Computed values

Formula; Space group; Case; Functional; Remark; Result
HfO2; Pca21; vacancy of O next to a vacancy of O, in its lowest form at each charge; r²SCAN; "the pair may not be bound; a doubtful electronic state; its two charges lie on unlike sites or axes; not checked against measurements"; "(+2/+4) transition level above the valence band 2.90 eV; pressure coefficient of ε(+4/+2) − EV -4 meV/GPa; pressure coefficient of EC − ε(+4/+2) 15 meV/GPa"
amorphous SiO2 with 4.1 Si-CH3 per nm²; -; etch step (*O)2Si(CH3)2 + HF(g) → (*O)2SiF(CH3) + CH4(g) (HF replacing CH3), at the Si that starts bonded to O at 1.64, O at 1.65, C at 1.84 and C at 1.85 Å, whose 1.84 Å bond breaks, 1.45 nm² cell; RPBE//r²SCAN+rVV10; "not checked against measurements; may include the release of crowding strain; one patch of a glass that a learned potential made; one site of one small amorphous model"; "reaction energy from separated reactants to separated products -2.57 eV; ΔE_rxn from isolated reactants to adsorbed products (before desorption) -2.50 eV; E_des of the gaseous product -0.07 eV"
an adlayer of atomic I on Si-terminated C54-TiSi2(111); -; 1.36 nm² cell; rev-vdW-DF2; "not checked against measurements; the surface itself rearranges"; "mean reaction energy per adsorbate for forming the adlayer from I2(g), at 6.6 nm⁻² -1.21 eV; mean reaction energy per adsorbate for forming the adlayer from I2(g), at 7.3 nm⁻² -1.14 eV"
gas-phase ion-pair formation e⁻ + GeH2(OH) → GeH2⁺ (as loosely held pieces) + OH⁻ + e⁻; -; -; PBE0-D3(BJ)//ωB97X-D3(BJ); not checked against measurements; reaction threshold energy from thermochemistry at 0 K 10.39 eV
C; Fd-3m; F on C's site, charge -1, spin 1, about C3v symmetry, nucleus: C with 4 C at 1.53 to 1.55 Å, 2.34 Å from the atom with the most spin, mean of 6 alike; DD-PBE0 on HSE06 geometries; -; "isotropic HFCC for ¹³C 14.2 MHz; ¹³C anisotropic hyperfine parameter b (A∥ = a + 2b) 1.54 MHz; net spin within the atom's Voronoi cell 0.025 electrons"
gas-phase reaction GaCl2(NiPr2) → GaHCl2 + iPrN=CMe2; -; -; ωB97M(2)//PBE0-D3(BJ); not checked against measurements; single-step barrier height in enthalpy at 298 K 148.1 kJ mol⁻¹
decomposition of surface-bound CH₃C(CH₂)CHC(CH₂)CH₂ to surface-bound CH₃C(CH)CHC(CH₂)CH₂ and hydrogen adatom on Ru(101̄5); -; -; rev-vdW-DF2; this method missed its lab check; Ea from the adsorbed reactant 0.76 eV
polar orthorhombic (Pca21) HfO2 with Al on 6.25% of the cation sites and compensating vacancies on 1.56% of the O sites; -; (111) film at 0% biaxial strain, one quasi-random Hf30Al2O63 cell, uniform polarization reversal with oxygen crossing the cation planes, through Pbcm; r²SCAN+rVV10; not checked against measurements; "polarization switching barrier 158.0 meV per formula unit; ΔE between final and initial polarization states, E_final − E_initial, with dopants kept on their original sites 13.9 meV per formula unit; ferroelectric polarization Ps along c, half of the total reversal 2P_s 72.4 μC/cm2; out-of-plane component of the spontaneous polarization (Ps) 42.2 μC/cm2"
GaN (P63mc) at a doping level of 2.7×10²¹ cm⁻³ (6.25% substitution of Ga by Zn); -; neutral dopants in a periodic supercell, undoped r2SCAN lattice parameters, without SOC; LAK on r²SCAN geometries; the same calculation in HSE06 missed its lab check; computed change in Eg with doping (host-like valence edge to host-like conduction edge) -0.154 eV
the reaction Mo((CH3)3CN)2(N(CH3)2)2* → Mo((CH3)3CN)(N(CH3)2)2* + (CH3)3CN* on Mo/N-terminated β-Mo2N(001); -; -; harmonic transition-state theory on RPBE//rev-vdW-DF2; the program warned about an electronic state; "log10 of the forward rate coefficient in s⁻¹ at 200 °C 1.6; log10 of the forward rate coefficient in s⁻¹ at 300 °C 3.6; log10 of the forward rate coefficient in s⁻¹ at 400 °C 5.1; log10 kb (s⁻¹ per site, unit coverages) at 300 °C -0.7; log10 of the reaction probability per gas-surface collision at 300 °C -13.8"
anatase TiO2; -; (112) film at +2% biaxial strain, space group C2/c, the ideal anatase cell's axes a ≤ b, single domain at 0 K and fixed strain; LDA; the same calculation in r2SCAN+rVV10 missed its lab check; "average static dielectric constant 48.1; out-of-plane static dielectric constant 43.8; static εr (E ∥ a) 57.6; static permittivity εb 57.6; static εr along c 29.1"
Si(110), with one F on each top Si atom; -; "etch step (*Si)SiF3 → *SiF + SiF2(g) (SiF2 leaving; once the site has reacted with 2 F2), 1.25 nm² cell"; r²SCAN+rVV10; "this method missed its lab check on desorption; may include the relief of strain in an etched pit"; "ΔE_rxn (to separated products) 1.32 eV; E_des of the gaseous product 0.28 eV"